Calculated properties

| compound | functional | remark | result |
|---|---|---|---|
| Σ41 (910)[001] symmetric tilt grain boundary in fcc Ir | RPBE | the same calculation in r2SCAN missed its lab check | γ_GB 1.668 J m-2 |
| Σ21 (111) twist grain boundary in fcc Ag | r2SCAN | this method missed its lab check; sensitive to the k-points | γ_GB 0.207 J m-2; excess volume per unit area 0.16 angstrom |
| Σ5 (110)/(7-10)[001] asymmetric tilt grain boundary in bcc Mo | RPBE | the same calculation in r2SCAN missed its lab check | γ_GB 1.970 J m-2 |
| (22-41) twin boundary of WC (WC structure) | PBEsol | not checked against measurements | γ_GB 4.205 J m-2 |